Simulation summary

Within PBEsol, K2TaAlO6 in P4/mmm (P4/mmm order with 33% unlike pairs) is found to have a ΔE relative to the Fm-3m configuration of 31.63 meV per atom.
C<sub>4</sub>CrV<sub>2</sub>Zr in R3m was studied in r²SCAN (remark: doubtful), where its volume per atom equals 9.9 Å^3/atom.